Computed values

* Ta₂BSe₂ (P6₃/mmc): r2SCAN+D4 highest ρλ among the transport axes 135.3 10⁻¹⁶ Ω m², average in-plane plasma frequency 3.73 eV